DFT results

Within r²SCAN with HSE06 band edges, Bi-site N (N_{Bi}) in Hf3Ni4Bi4 (I-42m) (4c position, (x, y, z) = (0, 0.5, 0), growth chemical potentials minimizing the defect's E_form) (remark: further charges may be stable) is found to have a defect formation enthalpy with the Fermi energy at midgap of 5.52 eV.
Zn-site Li (Li_{Zn}) in stannite copper zinc silicon sulfide (growth conditions giving the lowest defect formation energy) was studied in r²SCAN with HSE06 band edges, where its defect formation enthalpy with the Fermi energy at midgap equals -0.34 eV.
O-site N (N_{O}) in ZnSc2O4 (Fd-3m) (growth conditions giving the lowest defect formation energy) was studied in r²SCAN with HSE06 band edges, where its defect formation enthalpy with the Fermi energy at midgap equals 2.77 eV.
Within r²SCAN with HSE06 band edges, O vacancy in Sn7GeO16 (Immm) (site 8l at 0 0.19 0.38, in the growth that favours it most) is found to have a defect formation enthalpy with the Fermi energy at midgap of -0.27 eV.
La-site Zr (Zr_{La}) in LaBiO4 (C2/c) (in equilibrium with the host's decomposition products) was studied in r²SCAN with HSE06 band edges, where its defect formation enthalpy with the Fermi energy at midgap equals 0.63 eV.
The Cu vacancy (V_{Cu}) in CuPdSbS3 (P2_12_12_1) (growth conditions giving the lowest defect formation energy) was studied in r²SCAN with HSE06 band edges, where its defect formation enthalpy with the Fermi energy at midgap equals 0.28 eV.
Mg-site Al (Al_{Mg}) in Mg2GaPN4 (Pmn2_1) (growth conditions giving the lowest defect formation energy) was studied in r²SCAN with HSE06 band edges, where its defect formation enthalpy with the Fermi energy at midgap equals 0.18 eV.
Sn-site Cr (Cr_{Sn}) in MgSnAsP (I2_12_12_1) (growth conditions giving the lowest defect formation energy) was studied in r²SCAN+rVV10 with HSE06 band edges, where its defect formation enthalpy with the Fermi energy at midgap equals 1.88 eV.